First-principles data

Compound; Symmetry; System; Theory; Result
Al2MoO6; P-31m; -; DFT-HSE06; calculated electronic band gap 2.97 eV
tetragonal PbSi3C2Ge2; No. 115; in the SnSi3C2Ge2 lattice; DFT-r2SCAN; density of states N(E) averaged over approximately EF ± 0.2 eV 0.161 states/eV per atom